orthorhombic ZnCd3Te4 in Amm2, -1.5% uniaxial strain along [100] by GGA-PBEsol -> atomic volume 32.3 Å³/atom
hexagonal Mg3BaTe4 in P63/mmc by r²SCAN -> conduction-band effective mass 0.36 m_0